Simulation summary

Task: estimate the DFT (r2SCAN) result for Mg4La4Zn3CdIn4 (P-43m).
Answer: Poisson's ratio from the Hill-averaged bulk and shear moduli 0.344, polycrystalline longitudinal sound velocity 3.568 km/s, isotropic aggregate VS 1.739 km/s and ΘD (elastic) 198.9 K

Task: estimate the DFT (PBEsol) result for CuIrNiAl (Pmmm).
Answer: lowest optical-branch frequency at the BZ center (negative for an imaginary mode) 70.01 cm^-1

Q: What does hybrid DFT (HSE06) give for Ba2MnGa2O6 (R-3m) (pressure: 5 GPa)?
A: The net spin moment is 0.27 μ_B/atom.

Q: What does r2SCAN+SOC give for Hf6ZrTiN2 (I4/mmm)?
A: The DOS within ~0.4 eV of EF is 0.823 states/eV per atom.